At the GGA-PBEsol level, BiNbSe4 [No. 115] shows a crystal density of 6.934 g/cm³, a ⟨dNN⟩ of 2.715 angstrom, a unit-cell parameter a of 4.579 angstrom, a c lattice constant of 7.056 angstrom and a ⟨d⟩ from the Bi site to its 4 NNs of 2.857 angstrom.
At the GGA-PBE level, Sc4Ga3AlN8 [No. 6] (remark: doubtful) shows a hole effective mass (harmonic mean over directions) of 1.742 m₀.